| crystal | symmetry | system | theory | ionization potential (IP) [eV] |
|---|---|---|---|---|
| tetragonal KHBr₂(100) | I4/mcm, #140 | 7.3 Å film | PBEsol | 7.1 |
| Cd4HgTe5 | I-4m2 | (100) surface, 4.6 Å film | r2SCAN | 5.5 |
| trigonal Al₄P₂AsSb(11-20) | P3m1, #156 | 10.0 Å film | HSE06 | 5.4 |
| monoclinic Cs₂SrSn₂S₄(100) | C2/m, #12 | 7.9 Å film | HISS+SOC | 5.3 |
| monoclinic Pb₂Sn₂SeTe₃(010) | C2/m, #12 | 8.9 Å film | HSE06 | 4.7 |
| ZnGaSnSb3 | Imm2 | (010) surface, 8.9 Å film | BEEF-vdW | 4.7 |
| monoclinic Sc₂Ag₂SnS₆(010) | C2/m, #12 | 16.7 Å film | r2SCAN | 5.3 |
| rhombohedral CdCN₂(10-10) | R-3m, #166 | 6.1 Å film | WC | 5.3 |
| orthorhombic Ba₂Si(010) | Pnma, #62 | 13.2 Å film | TASK | 1.7 |
| KIrS2 | - | (11-20) film, about 11 Å thick (on the ordered crystal's own axes), with Cs for the outermost K | PBEsol | 2.7 |
| orthorhombic Fr₂Ni₃S₄(110) | Fmmm, #69 | 5.1 Å film | PBEsol | 3.0 |
| Bi₅Sb₇ | - | slab cut parallel to the (010) plane, about 13 Å thick ({11-20} on the underlying hexagonal axes), with P for the outermost Sb | r2SCAN | 4.6 |